Computed values

| compound | system | method | remark | energy change from the isolated neutral site and gaseous NH3 to the initial state [eV] | ΔEFS vs. neutral site + NH3(g) [eV] |
|---|---|---|---|---|---|
| O-vacancy defect near the interface between Si4O5N2 and Si(001) | 0.3 Å into the amorphous Si4O5N2 from interface 1, total charge 0, reaction: Si-Si + NH3 → Si-NH2 + H-Si | r2SCAN+rVV10 | one path at one site in one model; an end point may not be fully relaxed; not checked against measurements | -0.46 | -1.13 |